Computed values

compound; space group; theory; remark; net spin moment [Bohr magnetons per atom]
NaSbSe2; #43; r²SCAN; -; 0.00
LiLuPb; #216; r²SCAN; -; 0.00
Th2Au2In; #127; r²SCAN; -; 0.00
Ti2O3F; #44; r²SCAN; the magnetic order is undecided; 0.17
HfB6; Pm-3m; r²SCAN; -; 0.00
Ge(SO4)(TeO3); #143; r2SCAN+rVV10; -; 0.00
NaPbIF2; #63; HSE06+D3; -; 0.00
CoMnTe; F-43m; PBE; -; 1.33
Cs3Sb2F9; #164; r2SCAN+rVV10; -; 0.00
KBe2H5; #5; HSE06; -; 0.00
Cu2MnO5; #9; r2SCAN+U; -; 0.00
Ac2TiSeS4; #26; r2SCAN+rVV10; -; 0.00
cotunnite hafnium oxide; -; HSE06; -; 0.00
CoMnVN3; #8; r²SCAN; -; 0.00
Cs2RbHgF5; #46; r²SCAN; -; 0.00
CoThI5Br; #2; r2SCAN+U; -; 0.00
Tl2Pt3Se4; Cmmm; r2SCAN+rVV10; -; 0.00
ordered CsI2.5Br0.5; #6; HSE06; -; 0.00
NaCr2O4; C2/m; PBE; -; 0.00
Mn2BeGa; #225; r²SCAN; -; 1.69
BiAuBr6; #15; r2SCAN+rVV10; -; 0.00
MgMnVTe3; #160; r2SCAN+rVV10; -; 0.33
MgCu2Si2; #139; r²SCAN; -; 0.00
KLi2BaTe4; #107; r²SCAN; -; 0.00
Cs4Mn3Br12; #229; r2SCAN+U; -; 0.68
MnO2 (manganese dioxide); #166; r2SCAN+U; the magnetic order is undecided; 1.00
Rb2CuInI6; #146; r2SCAN+rVV10; -; 0.00
IrSiTe3; #148; vdW-DF3-opt2; -; 0.00
cubic potassium antimonide; #225; r²SCAN; -; 0.00
Fe2VO5F; Pmn21; r2SCAN+U; -; 0.00
LiYSe2; #156; r²SCAN; -; 0.00
Cs2PtHg; #63; r²SCAN; -; 0.00